Task: estimate the r2SCAN+U+rVV10 result for BiCl6KMn (space group P-31c, trigonal).
Answer: effective hole mass parallel to the ab plane 19 m_0 and mh* (∥ c) 31 m_0

Task: estimate the r2SCAN+rVV10 result for Br6Pb2Ra (space group P-31m, trigonal).
Answer: effective hole mass parallel to the ab plane 4.5 m_0 and mh* (∥ c) 1.4 m_0

Task: estimate the r2SCAN result for Ba2MoO5 (space group Pna21, orthorhombic).
Answer: mh* (∥ c) 4.9 m_0, hole mass along the a-axis 6.5 m_0 and hole effective mass along [010] 25 m_0

Q: What does r2SCAN+U give for BiMnO4 (space group P2/c, monoclinic)?
A: The effective hole mass along a direction 17° from the a axis is 1.7 m_0, the hole effective mass at 17° from the c* axis is 4.3 m_0 and the hole effective mass along [010] is 5.8 m_0.

Q: What does r2SCAN give for Hg3AsS4Br (space group P63mc)?
A: The effective hole mass parallel to the ab plane is 11 m_0 and the mh* (∥ c) is 0.74 m_0.

Task: estimate the r2SCAN+rVV10 result for Cs2CuNbS4 (space group Fddd, orthorhombic).
Answer: hole mass along the a-axis 1.2 m_0, mh* (∥ c) 1.9 m_0 and hole effective mass along [010] 5.8 m_0

Q: What does r2SCAN give for BrClNp2O2 (space group P4mm, tetragonal)?
A: The effective hole mass parallel to the ab plane is 4.3 m_0.

Q: What does r2SCAN give for Ag4GeO5 (space group I4, tetragonal)?
A: The effective hole mass parallel to the ab plane is 1.1 m_0 and the mh* (∥ c) is 2.8 m_0.